CaAg₂ (Imma), -1.5% (010) biaxial strain by DFT-r2SCAN → lowest zone-center optical phonon frequency (negative if imaginary) 54.61 cm⁻¹
SnSi₅ (I-4m2) by GFN1-xTB (tight binding) → lowest zone-center optical phonon frequency (negative if imaginary) 67.36 cm⁻¹
Cu4P (I4/m) by DFT-PBEsol → lowest zone-center optical phonon frequency (negative if imaginary) 89.79 cm⁻¹
ordered Mg₀.₅Hg₀.₅Te (P-4m2), +1% (001) biaxial strain by DFT-HSE06 → lowest zone-center optical phonon frequency (negative if imaginary) 35.64 cm⁻¹
ZnHg3S4 (Amm2) by PET-MAD-S 1.6 (machine-learned potential) → lowest zone-center optical phonon frequency (negative if imaginary) 11.92 cm⁻¹
Ca₃As₂P (P-62m), under uniaxial strain of +1.5% in the [0001] direction, other dimensions fixed by DFT-PBEsol → lowest zone-center optical phonon frequency (negative if imaginary) 91.56 cm⁻¹
ordered BaAs₀.₅P₃.₅ (P1) by PET-OMAD-S (machine-learned potential) → lowest zone-center optical phonon frequency (negative if imaginary) 51.10 cm⁻¹
BaZnOS (P63mc) by DFT-r2SCAN → lowest zone-center optical phonon frequency (negative if imaginary) 50.21 cm⁻¹, ⟨ε∞⟩ 4.580, polarization-averaged long-wavelength refractive index 2.140, Δn (ne − no) -0.202
Ga₂AlNAs₂ (P3m1) by DFT-r2SCAN → lowest zone-center optical phonon frequency (negative if imaginary) 63.69 cm⁻¹
CaAuSb (P6₃mc) by DFT-PBEsol → lowest zone-center optical phonon frequency (negative if imaginary) 51.62 cm⁻¹
V₂Sn (I4/mmm), +2% (100) biaxial strain by DFT-HSE06 → lowest zone-center optical phonon frequency (negative if imaginary) 166.2 cm⁻¹
Cu₂SiO₃ (Cmc2₁), +1.6% (100) biaxial strain by HSE06+D3(BJ) → lowest zone-center optical phonon frequency (negative if imaginary) 57.66 cm⁻¹
Cu3Au-type Pt₃Sn, -1% (001) biaxial strain by DFT-r2SCAN → lowest zone-center optical phonon frequency (negative if imaginary) 85.39 cm⁻¹
Mg₂AgInS₄ (I-42m) by DFT-r2SCAN → lowest zone-center optical phonon frequency (negative if imaginary) 57.79 cm⁻¹, ⟨ε∞⟩ 4.823, polarization-averaged long-wavelength refractive index 2.196, Δn (ne − no) -0.031
Ba3Ca3Bi2SbH3 (R32), at 2 GPa by DFT-r2SCAN → lowest zone-center optical phonon frequency (negative if imaginary) 44.76 cm⁻¹
BaLaPt2Bi2 (P-3m1), on the lattice of BaLaNi2Bi2 by DFT-PBEsol → lowest zone-center optical phonon frequency (negative if imaginary) 48.33 cm⁻¹
RbCoF₆ (R-3m), constrained to the RbIrF₆ lattice by DFT-r2SCAN → lowest zone-center optical phonon frequency (negative if imaginary) -72.76 cm⁻¹
L12 CrPt3 (Pm-3m) by PET-OMat-S (machine-learned potential) → lowest zone-center optical phonon frequency (negative if imaginary) 111.3 cm⁻¹
Ta₃Nb₃As₃Sb₂P (C2) by DFT-r2SCAN → lowest zone-center optical phonon frequency (negative if imaginary) 83.61 cm⁻¹
antiperovskite Mn₄N, external pressure of 12 GPa by MACE-MPA-0 (machine-learned potential) → lowest zone-center optical phonon frequency (negative if imaginary) 141.8 cm⁻¹
rock-salt InAs (Fm-3m), -1.5% uniaxial strain along [110] by DFT-PBEsol → lowest zone-center optical phonon frequency (negative if imaginary) 120.3 cm⁻¹
ordered HgS₀.₆Te₀.₄ (R3m) by DFT-r2SCAN → lowest zone-center optical phonon frequency (negative if imaginary) 13.91 cm⁻¹
TiPt₂S₂Se₄ (P3m1), -1% (0001) biaxial strain by GFN1-xTB (tight binding) (remark: doubtful: it relaxed to a cell whose proportions differ from the given one's by over 8%) → lowest zone-center optical phonon frequency (negative if imaginary) -47.49 cm⁻¹
V₅Ge (Cmmm), external pressure of 10 GPa by MACE-MPA-0 (machine-learned potential) → lowest zone-center optical phonon frequency (negative if imaginary) 132.9 cm⁻¹